Simulation summary

We ran PET-OMAD-S (machine-learned potential) on PbSi3C2Ge2 (Cm) and found that its formation energy is 0.26 eV/atom.
We ran WC on SnC2O6 (C2) and found that its formation energy is -1.17 eV/atom.
When ordered In2S1.5Se1.5 (R32) is calculated with PBE, the formation energy is -0.49 eV/atom.
We ran PET-OMat-S (machine-learned potential) on LiLaCdP2 (Pmmm) and found that its formation energy is -0.77 eV/atom.
When Co9Ag2Cu (Pm) is calculated with PBEsol, the formation energy is 0.21 eV/atom.
We ran PBEsol+D3 on CuSbI4 (P2/m) and found that its formation energy is -0.50 eV/atom.
We ran PBE+D2 on AgSnN (P63mc) (remark: doubtful: it includes the strain energy of another functional's geometry) and found that its formation energy is 0.29 eV/atom.
We ran LDA on ordered Na0.5Li2.5P (P3m1) and found that its formation energy is -0.67 eV/atom.
When cubic monostrontium ruthenate is calculated with PBEsol, the formation energy is -1.85 eV/atom.
We ran LAK on Al3N2P (P3m1) and found that its formation energy is -0.96 eV/atom.
We ran PBE on Cr3Fe3Sn2 (Amm2) (remark: doubtful: it includes the strain energy of another functional's geometry) and found that its formation energy is 0.20 eV/atom.
When PbHgF3 (R3c) is calculated with r2SCAN, the formation energy is -1.81 eV/atom.
We ran PBE on ordered In0.5Al1.5O3 (R-3) (R-3 configuration, 12% heteroatomic pairs) and found that its formation energy is -2.60 eV/atom.
We ran PBE+D3(BJ) on BiGaSe2Te (R3m) and found that its formation energy is -0.31 eV/atom.
When BiP6 (C2/m) is calculated with LDA, the formation energy is 0.15 eV/atom.
We ran PBE on KCr3O8 (C2/m) (in the ferromagnetic phase) and found that its formation energy is -1.94 eV/atom.
When HgMg3S3Se (P3m1) is calculated with MACE-MPA-0 (machine-learned potential), the formation energy is -1.06 eV/atom.
When WHfC2 (R-3m) is calculated with PBEsol, the formation energy is -0.56 eV/atom.
We ran r2SCAN on Ta2NbPSe10 (Pmm2) (remark: doubtful: it includes the strain energy of another functional's geometry) and found that its formation energy is -0.27 eV/atom.
When WRhCd2 (Fm-3m) is calculated with MACE-MPA-0 (machine-learned potential), the formation energy is 0.70 eV/atom.
We ran PET-OMat-S (machine-learned potential) on zirconium dodecaboride (ZrB12) (Fm-3m) and found that its formation energy is -0.21 eV/atom.
When Pb2SnTiO6 (P4/mmm) is calculated with PBE (remark: doubtful: it includes the strain energy of another functional's geometry), the formation energy is -1.81 eV/atom.
We ran PBEsol on La3Ta2N3O4 (I-4m2) and found that its formation energy is -2.40 eV/atom.
When BaSrZrSnO6 (P4/mmm) is calculated with PBE, the formation energy is -2.87 eV/atom.
When Ni2Fe2N (P4/mmm) is calculated with r2SCAN, the formation energy is -0.06 eV/atom.
We ran vdW-DF on InAl2Sb3 (Cm) (Cm order with 50% unlike pairs) (remark: doubtful: it includes the strain energy of another functional's geometry) and found that its formation energy is -0.23 eV/atom.
We ran PBE on CaMgF4 (Pmn21) and found that its formation energy is -3.58 eV/atom.
We ran rev-vdW-DF2 on TaPtS4 (P2/m) and found that its formation energy is -0.80 eV/atom.
We ran PBEsol on SrCdO2 (P4/mmm) and found that its formation energy is -1.92 eV/atom.
When GeHfCSn (P3m1) is calculated with PET-OMAD-S (machine-learned potential), the formation energy is 0.40 eV/atom.
When AlWCN (P3m1) is calculated with r2SCAN (remark: doubtful: it includes the strain energy of another functional's geometry), the formation energy is -0.35 eV/atom.
When Y2CoIn8 (P4/mmm) is calculated with r2SCAN+rVV10, the formation energy is -0.41 eV/atom.